We ran r2SCAN+rVV10 on ZrO2 in the centrosymmetric, antipolar orthorhombic Pbca structure (epitaxially strained to the (001) plane of the polar phase at -3% biaxial strain, in its own lowest-energy orientation) and found that its effective coordination number of Zr is 6.8, its mean bond length of Zr is 2.144 Å, its effective coordination number of O is 3.4 and its mean bond length of O is 2.141 Å.